Calculated properties

When monoclinic CoNi2Ir8 in #12 is calculated with r²SCAN, the intraband plasma frequency is 2.98 eV, the Fermi-surface rms average of vF is 2.21 ×10⁵ m/s, the product of electrical resistivity ρ and carrier mean free path λ is 13.6 ×10⁻¹⁶ Ω m², the minimum plasma frequency is 2.56 eV, the maximum plasma energy ħω_p is 3.27 eV and the product of bulk resistivity and mean free path (ρ0λ) along the optimal axis is 11.2 ×10⁻¹⁶ Ω m².

We ran r²SCAN on monoclinic Ni3Pt2Al4 in #12 and found that its intraband plasma frequency is 5.36 eV, its Fermi-surface rms average of vF is 6.78 ×10⁵ m/s, its product of electrical resistivity ρ and carrier mean free path λ is 12.2 ×10⁻¹⁶ Ω m², its minimum plasma frequency is 4.54 eV, its maximum plasma energy ħω_p is 6.55 eV and its product of bulk resistivity and mean free path (ρ0λ) along the optimal axis is 8.63 ×10⁻¹⁶ Ω m².

We ran r²SCAN on tetragonal Mg7InSn2 in #139 and found that its intraband plasma frequency is 3.42 eV, its Fermi-surface rms average of vF is 7.74 ×10⁵ m/s, its product of electrical resistivity ρ and carrier mean free path λ is 34.2 ×10⁻¹⁶ Ω m², its minimum plasma frequency is 2.31 eV, its maximum plasma energy ħω_p is 3.85 eV and its product of bulk resistivity and mean free path (ρ0λ) along the optimal axis is 27.5 ×10⁻¹⁶ Ω m².

When orthorhombic Sr3Pt3Sn in #63 is calculated with r²SCAN, the intraband plasma frequency is 3.19 eV, the Fermi-surface rms average of vF is 4.09 ×10⁵ m/s, the product of electrical resistivity ρ and carrier mean free path λ is 22.4 ×10⁻¹⁶ Ω m², the minimum plasma frequency is 1.90 eV, the maximum plasma energy ħω_p is 4.03 eV and the product of bulk resistivity and mean free path (ρ0λ) along the optimal axis is 15.8 ×10⁻¹⁶ Ω m².

We ran r²SCAN on hexagonal YbC6 in #194 and found that its intraband plasma frequency is 5.33 eV, its Fermi-surface rms average of vF is 6.66 ×10⁵ m/s, its product of electrical resistivity ρ and carrier mean free path λ is 11.9 ×10⁻¹⁶ Ω m², its minimum plasma frequency is 3.98 eV, its maximum plasma energy ħω_p is 5.89 eV and its product of bulk resistivity and mean free path (ρ0λ) along the optimal axis is 9.81 ×10⁻¹⁶ Ω m².

When tetragonal Y5Ir2Sn in #140 is calculated with r²SCAN, the intraband plasma frequency is 2.26 eV, the Fermi-surface rms average of vF is 2.30 ×10⁵ m/s, the product of electrical resistivity ρ and carrier mean free path λ is 24.9 ×10⁻¹⁶ Ω m² and the current spin polarization is -15 %.

We ran r²SCAN on rhombohedral Ba3Ru2OsO9 in #166 and found that its intraband plasma frequency is 1.04 eV, its Fermi-surface rms average of vF is 2.02 ×10⁵ m/s, its product of electrical resistivity ρ and carrier mean free path λ is 113 ×10⁻¹⁶ Ω m², its minimum plasma frequency is 0.89 eV, its maximum plasma energy ħω_p is 1.29 eV and its product of bulk resistivity and mean free path (ρ0λ) along the optimal axis is 104 ×10⁻¹⁶ Ω m².

We ran r²SCAN on orthorhombic Zr2CoP in #38 and found that its intraband plasma frequency is 1.90 eV, its Fermi-surface rms average of vF is 1.91 ×10⁵ m/s, its product of electrical resistivity ρ and carrier mean free path λ is 29.1 ×10⁻¹⁶ Ω m², its minimum plasma frequency is 1.68 eV, its maximum plasma energy ħω_p is 2.16 eV and its product of bulk resistivity and mean free path (ρ0λ) along the optimal axis is 24.0 ×10⁻¹⁶ Ω m².

When orthorhombic V4WRu in #65 is calculated with r²SCAN, the intraband plasma frequency is 5.61 eV, the Fermi-surface rms average of vF is 6.02 ×10⁵ m/s, the product of electrical resistivity ρ and carrier mean free path λ is 9.84 ×10⁻¹⁶ Ω m², the minimum plasma frequency is 5.05 eV, the maximum plasma energy ħω_p is 6.04 eV and the product of bulk resistivity and mean free path (ρ0λ) along the optimal axis is 8.64 ×10⁻¹⁶ Ω m².

When orthorhombic SrCaZnGa in #38 is calculated with r²SCAN, the intraband plasma frequency is 3.28 eV, the Fermi-surface rms average of vF is 3.89 ×10⁵ m/s, the product of electrical resistivity ρ and carrier mean free path λ is 20.2 ×10⁻¹⁶ Ω m², the minimum plasma frequency is 2.13 eV, the maximum plasma energy ħω_p is 4.38 eV and the product of bulk resistivity and mean free path (ρ0λ) along the optimal axis is 12.9 ×10⁻¹⁶ Ω m².

We ran r²SCAN on rhombohedral Ba3Sr3NbO8 in #166 and found that its intraband plasma frequency is 1.23 eV, its Fermi-surface rms average of vF is 2.24 ×10⁵ m/s, its product of electrical resistivity ρ and carrier mean free path λ is 76.6 ×10⁻¹⁶ Ω m², its minimum plasma frequency is 0.86 eV, its maximum plasma energy ħω_p is 1.38 eV and its product of bulk resistivity and mean free path (ρ0λ) along the optimal axis is 62.8 ×10⁻¹⁶ Ω m².

We ran r²SCAN on tetragonal Sr2Pt3ZnGe4 in #115 and found that its intraband plasma frequency is 4.90 eV, its Fermi-surface rms average of vF is 6.72 ×10⁵ m/s, its product of electrical resistivity ρ and carrier mean free path λ is 14.4 ×10⁻¹⁶ Ω m², its minimum plasma frequency is 3.59 eV, its maximum plasma energy ħω_p is 5.44 eV and its product of bulk resistivity and mean free path (ρ0λ) along the optimal axis is 11.8 ×10⁻¹⁶ Ω m².

We ran r²SCAN+rVV10 on rhombohedral GaHf4Se8 in #166 and found that its intraband plasma frequency is 2.29 eV, its Fermi-surface rms average of vF is 4.04 ×10⁵ m/s, its product of electrical resistivity ρ and carrier mean free path λ is 39.3 ×10⁻¹⁶ Ω m², its minimum plasma frequency is 0.63 eV, its maximum plasma energy ħω_p is 2.77 eV and its product of bulk resistivity and mean free path (ρ0λ) along the optimal axis is 26.9 ×10⁻¹⁶ Ω m².

We ran r²SCAN on tetragonal ZrNi2Pt in #119 and found that its intraband plasma frequency is 3.97 eV, its Fermi-surface rms average of vF is 4.14 ×10⁵ m/s, its product of electrical resistivity ρ and carrier mean free path λ is 14.2 ×10⁻¹⁶ Ω m², its minimum plasma frequency is 3.89 eV, its maximum plasma energy ħω_p is 4.00 eV and its product of bulk resistivity and mean free path (ρ0λ) along the optimal axis is 13.2 ×10⁻¹⁶ Ω m².

When orthorhombic Sr3Zn3Si2 in #63 is calculated with r²SCAN, the intraband plasma frequency is 2.15 eV, the Fermi-surface rms average of vF is 3.28 ×10⁵ m/s, the product of electrical resistivity ρ and carrier mean free path λ is 37.5 ×10⁻¹⁶ Ω m², the minimum plasma frequency is 1.68 eV, the maximum plasma energy ħω_p is 2.81 eV and the product of bulk resistivity and mean free path (ρ0λ) along the optimal axis is 22.5 ×10⁻¹⁶ Ω m².

We ran r²SCAN on rhombohedral manganese metal in #161 and found that its intraband plasma frequency is 1.17 eV, its Fermi-surface rms average of vF is 1.23 ×10⁵ m/s, its product of electrical resistivity ρ and carrier mean free path λ is 48.7 ×10⁻¹⁶ Ω m², its minimum plasma frequency is 1.13 eV, its maximum plasma energy ħω_p is 1.26 eV and its product of bulk resistivity and mean free path (ρ0λ) along the optimal axis is 43.8 ×10⁻¹⁶ Ω m².

We ran r²SCAN on monoclinic Ba3Zn4Sn2 in #12 and found that its intraband plasma frequency is 2.30 eV, its Fermi-surface rms average of vF is 3.86 ×10⁵ m/s, its product of electrical resistivity ρ and carrier mean free path λ is 42.0 ×10⁻¹⁶ Ω m², its minimum plasma frequency is 1.48 eV, its maximum plasma energy ħω_p is 2.74 eV and its product of bulk resistivity and mean free path (ρ0λ) along the optimal axis is 33.5 ×10⁻¹⁶ Ω m².

When orthorhombic ZrMoB3 in #63 is calculated with r²SCAN, the intraband plasma frequency is 4.31 eV, the Fermi-surface rms average of vF is 5.51 ×10⁵ m/s, the product of electrical resistivity ρ and carrier mean free path λ is 15.1 ×10⁻¹⁶ Ω m², the minimum plasma frequency is 3.80 eV, the maximum plasma energy ħω_p is 4.57 eV and the product of bulk resistivity and mean free path (ρ0λ) along the optimal axis is 13.2 ×10⁻¹⁶ Ω m².

When monoclinic Cr2Ni6Pd in #12 is calculated with r²SCAN, the intraband plasma frequency is 2.54 eV, the Fermi-surface rms average of vF is 1.62 ×10⁵ m/s, the product of electrical resistivity ρ and carrier mean free path λ is 14.3 ×10⁻¹⁶ Ω m², the minimum plasma frequency is 2.28 eV, the maximum plasma energy ħω_p is 2.96 eV and the product of bulk resistivity and mean free path (ρ0λ) along the optimal axis is 11.9 ×10⁻¹⁶ Ω m².

When monoclinic La4Sb2PN2 in #12 is calculated with r²SCAN+rVV10, the intraband plasma frequency is 1.83 eV, the Fermi-surface rms average of vF is 3.65 ×10⁵ m/s, the product of electrical resistivity ρ and carrier mean free path λ is 63.9 ×10⁻¹⁶ Ω m², the minimum plasma frequency is 0.75 eV, the maximum plasma energy ħω_p is 2.81 eV and the product of bulk resistivity and mean free path (ρ0λ) along the optimal axis is 36.2 ×10⁻¹⁶ Ω m².

When tetragonal LiPaPt6 in #123 is calculated with r²SCAN, the intraband plasma frequency is 4.22 eV, the Fermi-surface rms average of vF is 4.01 ×10⁵ m/s, the product of electrical resistivity ρ and carrier mean free path λ is 12.4 ×10⁻¹⁶ Ω m², the minimum plasma frequency is 3.79 eV, the maximum plasma energy ħω_p is 4.42 eV and the product of bulk resistivity and mean free path (ρ0λ) along the optimal axis is 11.8 ×10⁻¹⁶ Ω m².

When monoclinic Ba2ZnGe2 in #12 is calculated with r²SCAN, the intraband plasma frequency is 1.50 eV, the Fermi-surface rms average of vF is 2.42 ×10⁵ m/s, the product of electrical resistivity ρ and carrier mean free path λ is 60.8 ×10⁻¹⁶ Ω m², the minimum plasma frequency is 1.05 eV, the maximum plasma energy ħω_p is 1.85 eV and the product of bulk resistivity and mean free path (ρ0λ) along the optimal axis is 44.7 ×10⁻¹⁶ Ω m².

When tetragonal Au2RhIn in #123 is calculated with r²SCAN, the intraband plasma frequency is 4.98 eV, the Fermi-surface rms average of vF is 8.63 ×10⁵ m/s, the product of electrical resistivity ρ and carrier mean free path λ is 18.1 ×10⁻¹⁶ Ω m², the minimum plasma frequency is 2.69 eV, the maximum plasma energy ħω_p is 5.79 eV and the product of bulk resistivity and mean free path (ρ0λ) along the optimal axis is 13.8 ×10⁻¹⁶ Ω m².

We ran r²SCAN on Sc2RhGa8 in P4/mmm and found that its intraband plasma frequency is 5.15 eV, its Fermi-surface rms average of vF is 7.58 ×10⁵ m/s, its product of electrical resistivity ρ and carrier mean free path λ is 15.0 ×10⁻¹⁶ Ω m², its minimum plasma frequency is 4.19 eV, its maximum plasma energy ħω_p is 5.56 eV and its product of bulk resistivity and mean free path (ρ0λ) along the optimal axis is 13.1 ×10⁻¹⁶ Ω m².